mTASK predicts that a substitutional F impurity at the O site (F(O)) (site 1 of 2) in barium peroxide (space group Cmce) (1 of 16 replaced) has a net spin magnetisation per cell of 1 μ_B and a highest spin magnetic moment among all atomic sites of 0.416 μ_B.
MS-B86bl predicts that a substitutional Bi impurity at the S site (Bi(S)) (site 1 of 5) in a sheet of TiSn4S5Se5 (1 of 10 replaced) (remark: doubtful) has a net spin magnetisation per cell of 0.333 μ_B and a highest spin magnetic moment among all atomic sites of 0.236 μ_B.
r2SCAN+D3(BJ) gives a substitutional N impurity at the O site (N(O)) in palladium(II) oxychloride (space group I4_1/amd) (25% N substitution) (remark: doubtful: the moment doesn't fit the electron count, so bands are partly filled on this k-mesh) a net spin magnetisation per cell of 0.559 μ_B and a highest spin magnetic moment among all atomic sites of 0.066 μ_B.
PBEsol predicts that a neutral Pt monovacancy (V(Pt)) (site 3 of 5) in NbMnPt14 (space group P4/mmm) (periodic cell with 32 atoms) (remark: doubtful) has a net spin magnetisation per cell of 7.602 μ_B.
PBEsol predicts that a substitutional Sn impurity at the Sb site (Sn(Sb)) in K2CaCdSb2 (space group P-4m2) (1 of 8 replaced) has a net spin magnetisation per cell of 1 μ_B and a highest spin magnetic moment among all atomic sites of 0.311 μ_B.
rVV10 predicts that a substitutional S impurity at the O site (S(O)) (next to 1 Se and 2 V) in H2VSeO5 (space group P-1) (1 of 20 replaced) has a net spin magnetisation per cell of 4 μ_B and a highest spin magnetic moment among all atomic sites of 0.726 μ_B.
PBEsol gives Co substituting for Al in LiAlTe2 (space group I-42d) (1 in 10) (remark: doubtful: the moment doesn't fit the electron count, so bands are partly filled on this k-mesh) a net spin magnetisation per cell of 3.748 μ_B and a highest spin magnetic moment among all atomic sites of 2.182 μ_B.
PBEsol gives As substituting for Si (site 2 of 3) in SnGe12Si3 (space group P3m1) (1 in 9) (remark: doubtful) a net spin magnetisation per cell of 0.378 μ_B and a highest spin magnetic moment among all atomic sites of 0.031 μ_B.
N12 gives a substitutional Sc impurity at the Zn site (Sc(Zn)) in sanmartinite (zinc tungstate) (1 of 4 replaced) a net spin magnetisation per cell of 0.984 μ_B and a highest spin magnetic moment among all atomic sites of 0.442 μ_B.
LDA gives a neutral Na monovacancy (V(Na)) in NaTlO2 (space group P6_3/mmc) (periodic cell with 32 atoms) a net spin magnetisation per cell of 0.998 μ_B and a highest spin magnetic moment among all atomic sites of 0.103 μ_B.
r2SCAN+D3(BJ)-ATM predicts that Br substituting for Te in Li2MgGeTe4 (space group I-4) (1 in 16) has a net spin magnetisation per cell of 1 μ_B and a highest spin magnetic moment among all atomic sites of 0.255 μ_B.
r2SCAN predicts that a substitutional Fe impurity at the Rh site (Fe(Rh)) (next to 3 Pt, 6 Rh and 3 Ru) in Ru7Rh2Pt5 (space group P3m1) (16.7% Fe substitution) (remark: doubtful) has a net spin magnetisation per cell of 2.907 μ_B.
r2SCAN+rVV10 predicts that a neutral O monovacancy (V(O)) (next to 3 Cr and 2 Mg) in CaTi2O4-type magnesium chromite (periodic cell with 42 atoms) (remark: not the ground state) has a net spin magnetisation per cell of 36 μ_B and a highest spin magnetic moment among all atomic sites of 2.564 μ_B.
vdW-DF2 predicts that a substitutional Zr impurity at the Tl site (Zr(Tl)) in PbTl2OsO6 (space group R-3) (1 of 6 replaced) (remark: doubtful: the cell isn't fully relaxed) has a net spin magnetisation per cell of 0.000 μ_B and a highest spin magnetic moment among all atomic sites of 0.006 μ_B.
r2SCAN gives a substitutional Hg impurity at the Ga site (Hg(Ga)) in ordered In0.75Ga0.25Se (space group Pmm2) (1 of 4 replaced) (remark: doubtful: the moment doesn't fit the electron count, so bands are partly filled on this k-mesh) a net spin magnetisation per cell of 0.556 μ_B and a highest spin magnetic moment among all atomic sites of 0.035 μ_B.
AM05+U+SOC gives a substitutional Fe impurity at the Mg site (Fe(Mg)) in γ-magnesium orthogermanate (1 of 16 replaced) a net spin magnetisation per cell of 3.999 μ_B, a highest spin magnetic moment among all atomic sites of 3.713 μ_B and a largest orbital moment magnitude on any atom of 0.005 μ_B.